Calculated properties

Formula	Space group	System	Method	Remark	Result
Rb<sub>2</sub>MoWCl<sub>12</sub>	R-3m	+4.5% biaxial strain in the (0001) plane	DFT-r2SCAN	-	unit cell dimension a 9.964 Å; unit cell dimension c 16.92 Å; crystal density 3.000 g/cm3; average nearest-neighbor distance ⟨d<sub>NN</sub>⟩ 2.469 Å; min. Cl–1NN distance 2.319 Å; longest center-to-vertex distance in the Cl coordination polyhedron 2.358 Å
Nb6CuP2	P-62m	-	DFT-r2SCAN	without LO-TO splitting	highest Γ-point phonon frequency 359 cm⁻¹